Calculated properties

crystal & space group & theory & phonon free energy at 50 K [meV/atom] & phonon free energy at 100 K [meV/atom] & phonon free energy at 200 K [meV/atom] & phonon free energy at 298 K [meV/atom] & phonon free energy at 600 K [meV/atom] & phonon free energy at 1000 K [meV/atom] \\
\hline
LuBiO3 & Pnma & r2SCAN & 49 & 46 & 31 & 8 & -104 & -309 \\
silver metavanadate & R-3 & r2SCAN & 63 & 60 & 48 & 29 & -69 & -253 \\
ZrOSe & P213 & r2SCAN & 48 & 45 & 33 & 11 & -95 & -294 \\
SrY2S4 & Pnma & r2SCAN & 34 & 31 & 14 & -14 & -141 & -369 \\
Ca2Ti7O16 & R-3 & r2SCAN & 72 & 71 & 65 & 52 & -24 & -180 \\
CuNbO3F & P-1 & r2SCAN & 65 & 64 & 54 & 37 & -52 & -226 \\
MgCdZn2O4 & I-42m & r2SCAN & 60 & 58 & 47 & 28 & -67 & -249 \\
chalcopyrite copper aluminum ditelluride & - & r2SCAN+rVV10 & 29 & 24 & 1 & -32 & -177 & -429 \\
C3H9AlCl3P & P21/m & r2SCAN+rVV10 & 192 & 189 & 180 & 165 & 96 & -35 \\
AgInCr4S8 & F-43m & r2SCAN & 44 & 42 & 29 & 6 & -103 & -306 \\
ramsdellite manganese dioxide & Pnma & r2SCAN+U & 83 & 83 & 78 & 68 & 5 & -133 \\
In2AlAsSe3 & Cm & r2SCAN+rVV10 & 29 & 24 & 1 & -32 & -178 & -430 \\
CaNiGe2O6 & C2/c & r2SCAN+U & 71 & 70 & 62 & 46 & -36 & -200 \\
ZnAl4As4Se & R3m & r2SCAN & 41 & 38 & 23 & -2 & -120 & -334 \\
ZrTa2N & P4/nmm & r2SCAN & 43 & 40 & 24 & -1 & -119 & -333 \\
CrZrSbO6 & P42nm & r2SCAN+U & 73 & 72 & 66 & 52 & -24 & -179 \\
KMo5O13 & P21 & r2SCAN+U & 67 & 66 & 57 & 41 & -44 & -213 \\
Cu2GeSeS2 & Imm2 & r2SCAN & 34 & 30 & 12 & -18 & -149 & -382 \\
NaCeSe2 & R-3m & r2SCAN+rVV10 & 22 & 17 & -7 & -42 & -195 & -459 \\
Pb8MnSi6O21 & R-3c & r2SCAN+U & 70 & 67 & 54 & 33 & -67 & -252 \\
AgMg(CO3)2 & P-1 & r2SCAN & 103 & 102 & 94 & 81 & 9 & -136 \\
NbNiGa & F-43m & r2SCAN & 38 & 36 & 23 & -1 & -116 & -326 \\
BaAgSb & P63/mmc & r2SCAN+rVV10 & 15 & 7 & -24 & -68 & -246 & -543 \\
rubidium carbonate & P21/c & r2SCAN & 76 & 72 & 53 & 26 & -90 & -296 \\
YAsP4 & P21/m & r2SCAN & 47 & 45 & 32 & 9 & -99 & -300 \\
RbCr5S8 & C2/m & r2SCAN & 44 & 42 & 29 & 7 & -102 & -304 \\
Ca3Al2N4 & Pnna & r2SCAN & 70 & 69 & 61 & 47 & -34 & -196 \\
BeAs2 & C2/c & r2SCAN & 54 & 52 & 39 & 18 & -84 & -276 \\
hafnium carbodiimide & Pbcn & r2SCAN & 113 & 111 & 102 & 86 & 8 & -144 \\
SrNiGe2 & Cmcm & r2SCAN & 27 & 23 & 2 & -30 & -172 & -420 \\
ThCr2Si2-type SrRh2As2 & - & r2SCAN & 27 & 22 & 0.0 & -33 & -178 & -430 \\
Al2Se2S & C2/m & r2SCAN+rVV10 & 41 & 38 & 23 & -3 & -121 & -336 \\